{"formula": "Pa2InSb3", "sg": "P-4m2", "xc": "r²SCAN+rVV10", "mean imaginary part of the interband dielectric function from 800 to 2500 nm": 32}
{"formula": "LiMgPtGe", "sg": "F-43m", "xc": "r2SCAN meta-GGA", "mean imaginary part of the interband dielectric function from 800 to 2500 nm": 11}
{"formula": "Sc3AgN", "sg": "I4/mcm", "xc": "r2SCAN meta-GGA", "mean imaginary part of the interband dielectric function from 800 to 2500 nm": 14}
{"formula": "BaCu5Au7", "sg": "Imm2", "xc": "r2SCAN meta-GGA", "mean imaginary part of the interband dielectric function from 800 to 2500 nm": 55}